TiNbC2 (R-3m, no. 166) by r²SCAN → density of states within about 0.4 eV of the Fermi level 0.305 states/eV per atom
NaPt3B (P6/mmm, no. 191), neutral vacancy on the boron sublattice, supercell size: 30 atoms by AM05 → density of states within about 0.4 eV of the Fermi level 0.360 states/eV per atom